First-principles data

* cubic Rh₄Mn₃Zr (Im3̄m): r²SCAN net magnetization 1.7 μ_B/atom
* tetragonal Zn₂AgTi (P4/mmm): r²SCAN V/N 15 Å3/atom